DFT results

tetragonal rutile VO2 (110) surface, 6.4 Å thin film by DFT-HSE06 (remark: doubtful) -> E_vac − E_CBM 5.22 eV
rhombohedral InKSbH (11-20) surface in R3m, 13.6 Å thin film by DFT (LDA) -> E_vac − E_CBM 3.01 eV
orthorhombic GaBiO3 (001) surface in Pnma, 10.8 Å thin film by SCAN+rVV10 (remark: doubtful: the cells may differ in a second way, such as a distortion that only some of them made, so their differences needn't come from the stated change) -> E_vac − E_CBM 2.27 eV
Cs3Ag2Cl3Br2 in I4/mmm, (100) surface, 5.1 Å film by DFT-HSE06 -> E_vac − E_CBM 2.15 eV
cubic RuMg2H6 (111) surface in Fm-3m, 3.8 Å thin film by HSE12 -> E_vac − E_CBM 1.17 eV
Ca3InN3 in Cmcm, (001) surface, 7.5 Å film by r²SCAN+rVV10 -> E_vac − E_CBM 3.09 eV
rhombohedral CdI2 in R-3m, ultrathin sheet, 2-layer slab by DFT (LDA) -> E_vac − E_CBM 4.01 eV
monoclinic N2SI2 in P21/c, ultrathin sheet, 2-layer slab by r²SCAN+rVV10 -> E_vac − E_CBM 3.85 eV
SrBe2P2 in I4/mmm, (100) surface, 9.1 Å film by DFT (LDA) -> E_vac − E_CBM 4.16 eV
trigonal Zn2CdSe3 (10-10) surface in P31m, 12.2 Å thin film by r²SCAN+D3(BJ)-ATM -> E_vac − E_CBM 3.85 eV
tetragonal VTlCs2Se4 (100) surface in I-42m, 4.2 Å thin film by DFT-PBEsol -> E_vac − E_CBM 3.47 eV
YBr3, ultrathin sheet by DFT-HSE06 -> E_vac − E_CBM 2.99 eV
orthorhombic GaInS3 in Cmc21, ultrathin sheet, 2-layer slab by HSE06+D3(BJ) -> E_vac − E_CBM 4.40 eV
tetragonal YLiF4 (001) surface, 10.7 Å thin film by r²SCAN+rVV10 -> E_vac − E_CBM 1.39 eV
SnGeTe2 in Pmc21, sheet, 2 layers by MGGAC (remark: doubtful: the cells may differ in a second way, such as a distortion that only some of them made, so their differences needn't come from the stated change) -> E_vac − E_CBM 3.29 eV
trigonal GaBNP (11-20) surface in P3m1, 4.8 Å thin film by DFT-r2SCAN -> E_vac − E_CBM 4.09 eV
rhombohedral Al3InP2As2 (11-20) surface in R3m, 10.0 Å thin film by DFT-PBEsol -> E_vac − E_CBM 4.57 eV
monoclinic AgPdO2 (100) surface in C2/m, 11.5 Å thin film by MS0 -> E_vac − E_CBM 3.91 eV
tetragonal Al2GeS (110) surface in I-42d, 3.9 Å thin film by EV93 -> E_vac − E_CBM 3.27 eV
cubic LaOH (110) surface in F-43m, 11.9 Å thin film by vdW-DF-cx -> E_vac − E_CBM 1.67 eV
orthorhombic Mg5SSe4 (010) surface in Immm, 10.8 Å thin film by r²SCAN+D3(BJ) -> E_vac − E_CBM 2.85 eV
Sr2CdO3 in Immm, (010) surface, 10.1 Å film by DFT-HSE06 -> E_vac − E_CBM 1.52 eV
orthorhombic AlVF5 (001) surface in Immm, 3.8 Å thin film by r²SCAN+D3(BJ)-ATM -> E_vac − E_CBM 6.38 eV
rhombohedral Zn3Mg2S4Te (11-20) surface in R3m, 5.9 Å thin film by r²SCAN+rVV10 -> E_vac − E_CBM 3.23 eV